{"formula": "OH-decorated Ge dangling bond with three Ge back-bonds near the GeO2/Ge(001) interface", "case": "at a depth of 1.5 Å in the Ge from interface 2", "xc": "HISS", "remark": "one site in one model; shallow levels aren't counted; a lower structure may be missing", "stable defect charge state q from VBM to CBM of Ge [e]": 0.00}